Simulation summary

At the transition-state theory on ωB97M-V//r2SCAN+rVV10 level, the reaction O-Sn(NMe2)3* + NH3 → O-Sn(NH2)(NMe2)2* + HNMe2 (co-reactant's ligand exchange; following O-H* + Sn(NMe2)4 → O-Sn(NMe2)3* + HNMe2; the grafted Sn is bonded to one O of the surface) on OH-terminated α-cristobalite SiO2(101), 4.9 single SiOH/nm² (1.63 nm² surface cell) (remark: r2SCAN+rVV10 missed its lab check on barriers; the products lie above the transition state) shows a log10 of the rate constant in s⁻¹ from the adsorbed state at 300 °C of 7.6 and a log10 of the rate constant in s⁻¹ from the adsorbed state at 400 °C of 8.2. According to transition-state theory on r2SCAN+rVV10, the etch step (*Si)GeH(OH)2 → *SiH + Ge(OH)2(g) (Ge(OH)2 leaving) on mono-H-terminated Si(111), one H per top-layer Si (1.15 nm² surface cell) (remark: this method missed its lab check on barriers) has a log10 of the rate constant for crossing the barrier (in s⁻¹) at 25 °C of -15.5, a log10 of the rate constant for crossing the barrier (in s⁻¹) at 250 °C of -3.3 and a log10 of the rate constant for crossing the barrier (in s⁻¹) at 600 °C of 3.2.